{"compound": "BaMnSb2", "space_group": "I4/mmm, #139", "method": "DFT (r2SCAN)", "heat of formation [eV per atom]": -0.81}
{"compound": "Ti2GeSi", "space_group": "P2_1/m, #11", "method": "DFT (r2SCAN)", "heat of formation [eV per atom]": -0.71}
{"compound": "Ru2TaIn", "space_group": "Fm-3m, #225", "method": "DFT (r2SCAN)", "heat of formation [eV per atom]": -0.43}
{"compound": "Cu2HfO5", "space_group": "P1, #1", "method": "DFT (r2SCAN)", "heat of formation [eV per atom]": -1.67}